With r2SCAN0, of the electrons alone, at long wavelengths, we obtain for orthorhombic perovskite BaPbO3 a birefringence of 0.019 and a refractive index of 2.249.